Computed values

Crystal  Method  Nearest-neighbour C_ads–Rh_surf distance [Å]  C–C bond length in the adsorbate [Å]
adsorbed CH3CH2CH2CH2 on Rh(100)  rev-vdW-DF2  2.09  1.52